Calculations on orthorhombic CaCs$_{2}$F$_{14}$FeZr$_{2}$ in Amm2 with r2SCAN+U yield a computed smallest direct band-gap energy E$_{g}$,dir of 3.75 eV. Calculations on Sr2Bi2O3Se2 in C2 with HSE06 yield a computed smallest direct band-gap energy E$_{g}$,dir of 2.19 eV. With HSE06, we obtain for trigonal AgI$_{2}$Na in P3m1 a computed smallest direct band-gap energy E$_{g}$,dir of 3.16 eV. Calculations on tetragonal BeF$_{4}$Sn in P4/n with HSE06 yield a computed smallest direct band-gap energy E$_{g}$,dir of 5.73 eV.